DFT results

ScF3(100) (5-fold-coordinated site), ligand transfer F* + SiHCl(CH3)2 → Cl* + SiHF(CH3)2, which hands Cl to a top Sc atom (originally bonded to 5 F), surface unit cell of 1.62 nm² / transition-state theory on HSE06-D3(BJ)//r²SCAN+rVV10 (remark: r2SCAN+rVV10 missed its lab check on barriers; a lower path may exist) / base-10 logarithm of the forward rate per unoccupied site in s⁻¹, from the gas at 1 Torr, 150 °C 2.1 / base-10 logarithm of the forward rate per unoccupied site in s⁻¹, from the gas at 1 Torr, 250 °C 1.6 / base-10 logarithm of the forward rate per unoccupied site in s⁻¹, from the gas at 1 Torr, 350 °C 1.3 / log10 of the kinetic constant in s⁻¹ for the adsorbed molecule passing over the barrier at 150 °C 3.4 / log10 of the kinetic constant in s⁻¹ for the adsorbed molecule passing over the barrier at 250 °C 5.0 / log10 of the kinetic constant in s⁻¹ for the adsorbed molecule passing over the barrier at 350 °C 6.1
reaction Ru(CO)4* → Ru(CO)3* + CO* on Ru/Si-terminated CsCl-type RuSi(110) precovered with 10.3 H per nm², 0.97 nm² surface supercell / harmonic transition-state theory on r²SCAN+rVV10//rev-vdW-DF2 (remark: the same calculation in rev-vdW-DF2 missed its lab check on clean surfaces' barriers; the layer rearranges into a higher form than its reference, and a lower one may exist; it may split as it lands; only an estimate, as no saddle converged; may be too fast, as any rise to the separated fragments isn't counted) / log10 k_f(200 °C) in s⁻¹ 10.4 / log10 k_f(300 °C) in s⁻¹ 10.7 / log10 k_f(400 °C) in s⁻¹ 11.0
amorphous In-Ga mixed oxide with a molar In-to-Ga ratio of 2:1, O atom (bonded to 2 In and 2 Ga; 3.41 Å from the defect) at an O vacancy (charge 0; the missing O was bonded to 4 In; nearest metals In at 1.7 Å, In at 1.9 Å, In at 2.3 Å, In at 2.4 Å and Ga at 3.5 Å) / HSE06 on r²SCAN geometries (remark: such values missed their lab check; a learned potential made the glass; it may ionize in a larger cell; the sign means little, as η is near 1) / oxygen-17 quadrupolar coupling C_Q 3.53 MHz
SiHCl2* on Si-terminated CoSi2(111) precovered by CO* at 3.6 nm⁻², 1.12 nm² surface supercell / optB88-vdW//rev-vdW-DF2 (remark: the same calculation in rev-vdW-DF2 missed its lab check on clean surfaces) / E_f [HCl(g)/SiH4(g)/H2(g) reference] -2.36 eV / ΔΔE_ads vs. clean surface (positive = weaker binding) 0.30 eV
amorphous In-Zn oxide (In:Zn = 1:5), O atom (bonded to 1 In and 3 Zn; 3.22 Å from the defect) at an O vacancy (charge 0; the missing O was bonded to 1 In and 3 Zn; nearest metals Zn at 1.7 Å, Zn at 1.7 Å, Zn at 1.7 Å, In at 2.5 Å and In at 3.4 Å) / r²SCAN (remark: such values missed their lab check; a learned potential made the glass) / oxygen-17 quadrupolar coupling C_Q 4.10 MHz / electric-field-gradient (EFG) asymmetry η 0.41
amorphous Ga-Zn oxide (Ga:Zn = 1:1), 9 non-hydroxyl O atoms (those within 4 Å of the defect) at interstitial H (charge +1; as a hydroxyl; nearest metals Ga at 2.4 Å, Zn at 2.6 Å, Zn at 2.9 Å, Ga at 3.2 Å and Zn at 3.2 Å) / r²SCAN (remark: not checked against measurements; a learned potential made the glass; includes a lasting rearrangement of the glass; without the cell's charged background, about 0.2 eV higher per unit of positive charge) / average O 1s XPS binding-energy shift (initial-state approximation, referenced to the same atoms without the defect) -0.18 eV
amorphous InGaZnO_x (In/Ga/Zn molar ratio 1/1/2), hydroxyl's H at interstitial H (charge +1) / HSE06 on r²SCAN geometries (remark: such values missed their lab check, which had only other elements; a learned potential made the glass; some sites include a lasting rearrangement of the glass) / absolute ²H quadrupole coupling constant C_Q, averaged over the 3 sites where the attached O is coordinated by 1 In and 1 Ga 0.216 MHz / size of the quadrupole coupling C_Q of ²H (mean over the 3 sites where its O is bonded to 1 In, 1 Ga and 1 Zn) 0.218 MHz / absolute ²H quadrupole coupling constant C_Q, averaged over the 9 sites where the attached O is coordinated by 1 In and 2 Zn 0.227 MHz / mean magnitude of the nuclear quadrupole coupling constant C_Q of ²H over the 3 sites whose O is bonded to 3 Zn 0.261 MHz
tantalum nitride (TaN) (space group P-6m2), Sc diffusion via vacancies, Ta sublattice, paired with V_Ta, rich limits at the elemental references or the onset of spontaneous vacancy formation, other compounds not considered / PBEsol on r²SCAN geometries (remark: the same calculation in r2SCAN missed its lab check; diffusion in real samples may be far faster) / Q with thermal equilibrium vacancies (Ta-rich limit) 7.00 eV / Q with thermal equilibrium vacancies (N-rich limit) 4.33 eV